| Formula | Symmetry | Case | Method | Remark | Result |
|---|---|---|---|---|---|
| alpha-quartz silica | - | oxygen–sulfur defect pair (O_i–S_O), charge 0, atom: S with 1 O at 1.69 Å and 1 Si at 2.07 Å, part of the defect | r²SCAN ΔSCF | such values missed their lab check, which had only other elements | S 2p core-level binding energy shift relative to substitutional S on the O site in charge state 0 1.22 eV; initial-state contribution to the S 2p core-level shift relative to substitutional S on the O site in charge state 0 1.09 eV; S 2p XPS shift due to final-state effects (referenced to sulfur substituting for oxygen in the 0 charge state) 0.13 eV |
| diamond cubic silicon | - | sulfur–aluminum defect pair (S_Si–Al_Si), charge +1, atom: S with 3 Si at 2.39 Å and 1 Al at 2.49 Å, part of the defect | r²SCAN ΔSCF | such values missed their lab check, which had only other elements; one k-point can split like atoms by about 0.3 eV; less sure, as charge may have moved towards the hole | S 2p core-level binding energy shift relative to substitutional S on the Si site in charge state 0 1.02 eV; S 2p XPS shift due to final-state effects (referenced to sulfur substituting for silicon in the 0 charge state) 0.27 eV |
| wurtzite aluminum nitride | P6_3mc, no. 186 | vacancy–sulfur defect pair (v_N–S_N), charge 0, atom: S with 4 Al at 2.21 to 2.31 Å, part of the defect | HSE06 ΔSCF on r²SCAN geometries | such values missed their lab check, which had only other elements | S 2p core-level binding energy shift relative to substitutional S on the N site in charge state +1 -0.58 eV |
| amorphous HfO2 on monolayer MoS2 | - | S atom (bonded to 3 Mo at 2.38 to 2.39 Å; 1.6 Å into the monolayer MoS2 from the interface) in a stack | PBEsol ΔSCF on HSE06+D3(BJ) geometries | atoms' shifts narrowly missed their lab check; one small model of the interface | core-level S 2p binding-energy shift (relative to the mean line inside the monolayer MoS2) 0.01 eV; initial-state part of the S 2p shift (relative to the mean line inside the monolayer MoS2) 0.01 eV; final-state (screening) part of the S 2p shift (relative to the mean line inside the monolayer MoS2) 0.00 eV |
| amorphous SiO2 on single-layer MoS2 | - | S atom (bonded to 1 O at 1.57 Å and 3 Mo at 2.36 to 2.38 Å; 1.6 Å from the defect's centre; 1.2 Å into the monolayer MoS2 from the interface) at an O dangling bond (backed by one Si) (charge +1; 0.3 Å into the amorphous SiO2 from the interface) in a stack | PBEsol ΔSCF on HSE06+D3(BJ) geometries | atoms' shifts narrowly missed their lab check; one small model of the interface; atoms move off their sites | S 2p core-level shift (CLS) referenced to the same atom in the defect-free cell 2.99 eV; initial-state contribution to the S 2p core-level shift relative to the same atom without the defect 2.88 eV; core-hole screening contribution to the S 2p shift with respect to the same atom in the absence of the defect 0.11 eV |
| monoclinic hafnium oxide | P2_1/c, no. 14 | fluorine–sulfur defect pair (F_i–S_O), charge -1, on the O site with 3 Hf at 2.04 to 2.14 Å, atom: S with 4 Hf at 2.41 to 2.73 Å, 1 F at 2.61 Å and 9 O at 2.61 to 3.06 Å, part of the defect | r²SCAN ΔSCF | such values missed their lab check, which had only other elements | S 2p core-level binding energy shift relative to substitutional S on the O site in charge state 0 -0.32 eV; initial-state contribution to the S 2p core-level shift relative to substitutional S on the O site in charge state 0 -0.27 eV; S 2p XPS shift due to final-state effects (referenced to sulfur substituting for oxygen in the 0 charge state) -0.05 eV |
| amorphous Al2O3 on single-layer MoS2 | - | S atom (bonded to 3 Mo at 2.38 to 2.40 Å; 3.2 Å from the defect's centre; 1.5 Å into the monolayer MoS2 from the interface) at an O dangling bond (backed by one Al) (charge -1; 1.3 Å into the amorphous Al2O3 from the interface) in a stack | r²SCAN ΔSCF on HSE06+D3(BJ) geometries | atoms' shifts narrowly missed their lab check; one small model of the interface | S 2p core-level shift (CLS) referenced to the same atom in the defect-free cell -0.27 eV |
| beta-gallium oxide | C2/m, no. 12 | vacancy–sulfur defect pair (v_O–S_O), charge 0, on the O site with 3 Ga at 1.84 to 1.94 Å, atom: S with 3 Ga at 2.23 to 2.27 Å and 4 O at 2.84 to 2.87 Å, part of the defect | r²SCAN ΔSCF | such values missed their lab check, which had only other elements | S 2p core-level binding energy shift relative to substitutional S on the O site in charge state 0 -0.34 eV; initial-state contribution to the S 2p core-level shift relative to substitutional S on the O site in charge state 0 -0.22 eV; S 2p XPS shift due to final-state effects (referenced to sulfur substituting for oxygen in the 0 charge state) -0.12 eV |
| 2H-tungsten disulfide | P6_3/mmc, no. 194 | vacancy–carbon defect pair (v_S–C_S), 2H polytype, at the measured lattice, charge 0, atom: S with 3 W at 2.37 to 2.42 Å, 3.2 Å from the defect | HSE06 ΔSCF on r²SCAN geometries | such values missed their lab check, which had only other elements | S 2p core-level shift relative to the perfect crystal 0.07 eV |
| wurtzite zinc oxide | P6_3mc, no. 186 | sulfur–silver defect pair (S_O–Ag_Zn), charge +3, atom: S with 2 O at 1.62 Å, 1 Ag at 2.32 Å and 1 Zn at 2.71 Å, part of the defect | HSE06 ΔSCF on r²SCAN geometries | such values missed their lab check, which had only other elements | S 2p core-level binding energy shift relative to substitutional S on the O site in charge state 0 5.56 eV |
| 2H-molybdenum disulfide | - | substitutional chlorine impurity at the sulfur site (Cl_S), 2H polytype, at the measured lattice, charge +1, atom: S with 3 Mo at 2.40 Å, 3.1 Å from the defect | HSE06 ΔSCF on r²SCAN geometries | such values missed their lab check, which had only other elements | S 2p core-level shift relative to the perfect crystal 0.48 eV |